At the r2SCAN meta-GGA level, cubic CrMgRh2 (space group Fm-3m) shows a shortest Cr–Rh distance of 2.63 angstrom and a shortest Mg–Rh distance of 2.63 angstrom.
According to r2SCAN meta-GGA, tetragonal CrFeNi2 (space group P4/mmm) has a shortest Fe–Ni distance of 2.50 angstrom and a Cr–Cr nearest-neighbor distance of 2.51 angstrom.
According to r2SCAN meta-GGA, rhombohedral K2O6PbSe2 (space group R-3m) has a shortest Se–O distance of 1.70 angstrom, a shortest Pb–O distance of 2.55 angstrom and a shortest K–O distance of 2.83 angstrom.
At the r2SCAN meta-GGA level, orthorhombic BBr2C2La3 (space group Pnma) shows a shortest B–C distance of 1.48 angstrom, a shortest La–C distance of 2.49 angstrom, a shortest La–B distance of 2.69 angstrom and a shortest La–Br distance of 3.12 angstrom.
At the r2SCAN meta-GGA level, Li4CrNbTe2O12 (space group P1) shows a shortest Te–O distance of 1.89 angstrom, a shortest Li–O distance of 1.90 angstrom, a shortest Nb–O distance of 1.93 angstrom and a shortest Cr–O distance of 1.96 angstrom.
According to r2SCAN+rVV10, Pb2PtBr8 (space group C2/m) has a shortest Pt–Br distance of 2.47 angstrom and a shortest Pb–Br distance of 2.79 angstrom.
According to r2SCAN meta-GGA, tetragonal B2CaRu2 (space group I4/mmm) has a shortest Ru–B distance of 2.08 angstrom and a shortest Ca–B distance of 3.06 angstrom.
According to r2SCAN meta-GGA, monoclinic MnN6Zr5 (space group C2/m) has a shortest Zr–N distance of 2.26 angstrom and a shortest Mn–N distance of 2.28 angstrom.
According to r2SCAN meta-GGA, tetragonal Pt2ScSrZn (space group I-4m2) has a shortest Pt–Zn distance of 2.67 angstrom, a shortest Sc–Pt distance of 2.67 angstrom and a shortest Sr–Pt distance of 3.27 angstrom.
According to r2SCAN meta-GGA, tetragonal AgPt2Zn3 (space group P4/mmm) has a shortest Pt–Zn distance of 2.64 angstrom and a shortest Ag–Zn distance of 2.81 angstrom.
According to r2SCAN meta-GGA, orthorhombic BiO4Sr2 (space group Pbam) has a shortest Bi–O distance of 2.21 angstrom and a shortest Sr–O distance of 2.53 angstrom.
At the r2SCAN meta-GGA level, tetragonal AuNbPtTa (space group P4mm) shows a shortest Ta–Pt distance of 2.71 angstrom and a shortest Nb–Au distance of 2.78 angstrom.
At the r2SCAN meta-GGA level, V3W2Cr (space group Cmmm) shows a shortest V–Cr distance of 2.61 angstrom and a shortest V–W distance of 2.62 angstrom.
According to r2SCAN meta-GGA, orthorhombic AgCaScSe3 (space group Cmcm) has a shortest Ag–Se distance of 2.55 angstrom, a shortest Sc–Se distance of 2.77 angstrom and a shortest Ca–Se distance of 2.94 angstrom.
According to r2SCAN+rVV10, triclinic BrF2 (space group P1) has a shortest Br–F distance of 1.80 angstrom.
According to r2SCAN meta-GGA, tetragonal CuPt4Sb3Sr2 (space group P-4m2) has a shortest Pt–Sb distance of 2.60 angstrom, a shortest Pt–Cu distance of 2.61 angstrom and a shortest Sr–Cu distance of 3.43 angstrom.
According to r2SCAN meta-GGA, langbeinite-type Ba2O12Si3Zr2 has a shortest Si–O distance of 1.61 angstrom, a shortest Zr–O distance of 2.04 angstrom and a shortest Ba–O distance of 2.82 angstrom.
According to r2SCAN meta-GGA, rhombohedral Al (space group R-3m) has an Al–Al nearest-neighbor distance of 2.82 angstrom.
According to r2SCAN meta-GGA, tetragonal CuLaY2 (space group P4mm) has a shortest Y–Cu distance of 2.95 angstrom, a shortest La–Cu distance of 3.21 angstrom and an Y–Y nearest-neighbor distance of 3.58 angstrom.
At the r2SCAN+rVV10 level, cubic Sb3Tb4 (space group I-43d) shows a shortest Tb–Sb distance of 3.06 angstrom.
At the r2SCAN+rVV10 level, Cs2KTl3Cl6 (space group C2/m) shows a shortest Tl–Cl distance of 2.95 angstrom, a shortest K–Cl distance of 3.04 angstrom and a shortest Cs–Cl distance of 3.39 angstrom.
At the r2SCAN meta-GGA level, orthorhombic Ce2HN5W2 (space group Amm2) shows a shortest W–N distance of 1.92 angstrom, a shortest W–H distance of 1.98 angstrom, a shortest Ce–H distance of 2.48 angstrom and a shortest Ce–N distance of 2.56 angstrom.
At the r2SCAN+rVV10 level, C15H12F3N3 (space group P-1) shows a shortest C–H distance of 1.08 angstrom, a shortest C–N distance of 1.33 angstrom, a shortest C–F distance of 1.34 angstrom, a N–N nearest-neighbor distance of 1.34 angstrom and a C–C nearest-neighbor distance of 1.36 angstrom.
At the r2SCAN meta-GGA level, hexagonal Hf6RhSn2 (space group P-62m) shows a shortest Hf–Rh distance of 2.64 angstrom and a shortest Hf–Sn distance of 2.99 angstrom.